Calculated properties

Task: estimate the DFT (r2SCAN) result for monoclinic Au$_{2}$Ge$_{2}$BiSb (space group Pm, No. 6).
Answer: ΔE$_{f}$ 0.12 eV per atom

Q: What does DFT (PBEsol) give for cubic Y$_{6}$AlSnC$_{2}$ (space group Fm-3m, No. 225) (remark: without LO-TO splitting)?
A: The top zone-centre optical mode is 494 cm⁻¹.

Q: What does hybrid DFT (HSE06) give for trigonal TiV$_{2}$MoN$_{4}$ (space group P3m1, No. 156)?
A: The volume per atom is 9.0 A^3/atom.

Q: What does PBEsol+DMFT give for cubic Ba$_{2}$CrTaO$_{6}$ (space group Fm-3m, No. 225) (remark: not the ground state)?
A: The highest long-lived on-site d-electron moment in the paramagnetic (PM) phase is 2.915 μ_B and the largest instantaneous d-electron local moment is 3.061 μ_B.

Q: What does DFT (PBEsol) give for orthorhombic Ti$_{3}$WRu$_{4}$ (space group Pmmm, No. 47)?
A: The Debye temperature Θ$_{D}$ from the average sound velocity is 402.6 K.

Q: What does hybrid DFT (HSE06) give for tetragonal AgCuCdGeS$_{4}$ (space group I-4, No. 82)?
A: The calculated band gap is 1.51 eV.

Q: What does SOGGA11 give for tetragonal TiPd$_{2}$ (space group I4/mmm, No. 139) (-3% uniaxial strain along [001], other dimensions held)?
A: The lowest ω$_{opt}$(Γ) (< 0 if imaginary) is 134.9 cm⁻¹.

Q: What does DFT-LDA give for cubic barium iron tantalate (space group Fm-3m, No. 225) (remark: not the ground state)?
A: The calculated band gap is 0.00 eV.